compound & space group & case & functional & defect formation energy [eV] \\
\hline
Zr$_{3}$Ta$_{2}$Ti$_{3}$Si$_{8}$ & Pm & neutral titanium-site vacancy (site 1 of 3), 32-atom supercell, elemental reference states & MACE-MPA-0 (machine-learned potential) & 2.7 \\